GFN1-xTB (tight binding) predicts that In2PAs (space group P3m1) has an elastic constant C44 of 14.95 GPa, a Poisson's ratio (Hill average) of 0.354, a longitudinal speed of sound in a polycrystal of 4.115 km/s, a transverse speed of sound in a polycrystal of 1.954 km/s and an elastic Debye temperature of 217.5 K.
GGA-PBE predicts that InSb7 (space group Im-3m) has a bulk modulus of 56 GPa.
PBE+D3(BJ) gives Hf3ZrSe8 (space group P2/m) a volume of 24.3 Å³/atom.
Experiment gives GaP0.5As0.5 (alloy, F-43m) a smallest direct gap of 2.04 eV (polycrystal, 1e+17 carriers per cm³, 300 K, electroreflectance). HSE06@PBE gives Ga2PAs (space group Pmn21) a calculated smallest direct gap of 1.985 eV.
GGA-PBE gives scandium incorporated on the titanium sublattice (Sc_{Ti}) (site 2 of 3) in TiSiC2 (space group P3m1) (1 in 9) a substitution energy of 1.25 eV.
r²SCAN predicts that a neutral iron-site vacancy (V_{Fe}) in KFeSe2 (space group C2/c) (32-atom cell, from the pure elements) has a defect formation energy of 3.20 eV.
PBE+D3 predicts that a neutral zinc-site vacancy (V_{Zn}) in smithsonite (ZnCO3) (40-atom cell, from the pure elements) (remark: doubtful: it includes the strain energy of another functional's geometry) has a defect formation energy of 5.44 eV.
GGA-PBE predicts that L12 Pt3Mn(111) surface (6.8 Å film) has a net moment of 1.16 μB/atom.
GGA-PBEsol gives a neutral nitrogen-site vacancy (V_{N}) (site 1 of 8) in ZrGe2Si3N8 (space group Pm) (42-atom cell, from the pure elements) a defect formation energy of 3.53 eV.
GGA-PBEsol gives titanium incorporated on the niobium sublattice (Ti_{Nb}) in hexagonal NbB2 (1 in 8) a density of states within about 0.4 eV of the Fermi level of 0.314 states/eV per atom.
r²SCAN predicts that a neutral cobalt-site vacancy (V_{Co}) (site 1 of 2) in TiMoCo6 (space group P-6m2) (24-atom cell) has a mean outward shift of the defect site's first shell of neighbours of -0.013 Å and a largest shift of a host atom of 0.102 Å.
PET-OMAD-S (machine-learned potential) gives Sc4AlN5 (space group Immm) a shear modulus (Hill average) of 159.2 GPa, a Young's modulus (Hill average) of 381.3 GPa, a Poisson's ratio (Hill average) of 0.197, a longitudinal speed of sound in a polycrystal of 9.874 km/s, a transverse speed of sound in a polycrystal of 6.064 km/s and an elastic Debye temperature of 906.6 K.
GGA-PBEsol predicts that Sc3In2N5 (space group C2/m) has a calculated widest gap near the Fermi level of 1.361 eV and a calculated gap between filled and empty levels of 1.361 eV.
WC gives cubic perovskite KMgH3 a calculated widest gap near the Fermi level of 2.444 eV and a calculated gap between filled and empty levels of 2.444 eV.
GGA-PBE predicts that MgZnRh4O8 (space group F-43m) has an energy of formation of -1.12 eV/atom.
LDA predicts that the (11-20) surface of Ga2Al3As5 (space group R3m) (8.1 Å film) (remark: doubtful: it includes the strain energy of another functional's geometry) has a surface energy of 0.86 J/m2.
GGA-PBE predicts that a thin film exposing the (110) face of Fe (about 10 Å thick, with Co for the outermost Fe) has a density of states within about 0.2 eV of the Fermi level of 0.922 states/eV per atom, a spin polarisation near the Fermi level of -42.71 % and a largest spin moment on one atom of 2.565 μB.
r2SCAN+SOC gives a neutral Al vacancy (next to 1 N) in Ga4Al2N5P (space group P3m1) (36-atom cell, from the pure elements) (remark: doubtful: it includes the strain energy of another functional's geometry) a defect formation energy of 0.64 eV.
PET-MAD-S 1.6 (machine-learned potential) gives ZrMoWN3 (space group Cmc21) a bulk modulus of 272 GPa.
rev-vdW-DF2 gives an atomically thin sheet of BN (space group Fmm2) (3 layers) a mean electron mass of 0.43 m_e.
MACE-MPA-0 (machine-learned potential) gives neutral aluminum on the copper site (Al_{Cu}) in CoCuAl4 (space group P4/mmm) (24-atom cell, from the pure elements) a defect formation energy of 1.17 eV.
PW91 predicts that Lu4Pt2CoNiSb4 (space group R3m) (remark: doubtful: it includes the strain energy of another functional's geometry) has an energy of mixing from Lu2PtNiSb2 and Lu2PtCoSb2 in the R3m structure of -2.183 meV/atom.
Measurements on bulk SiC (cubic, F-43m) find a smallest direct gap of 6.0 eV (300 K). PBE0@PBE gives 3C-SiC(110) surface (space group F-43m) (7.7 Å film, hydrogen-capped) a calculated smallest direct gap of 3.792 eV.
SevenNet-l3i5 (machine-learned potential) predicts that MgZnSe2 (space group P63mc) has a lowest optical phonon at the zone centre (negative if imaginary) of 34.93 cm⁻¹.